Calculated properties

* MoPt$_{6}$Pd in P4/mmm, point defect Ga$_\text{Pt}$ (next to 4 Pd and 8 Pt), 1 in 24: vdW-DF3-opt1 density of states within about 0.4 eV of the Fermi level 0.921 states/eV per atom
* Ir2Rh in I41/amd, (001) surface, 17.2 Å film: TASK calculated band gap 0.00 eV
* SrAg$_{2}$Te$_{2}$ (100) in I4/mmm, 8.4 Å film: r²SCAN ionization energy 4.18 eV
* PtPd5 in P-6m2: GGA-PBEsol (remark: without LO-TO splitting) top optical phonon 221 cm-1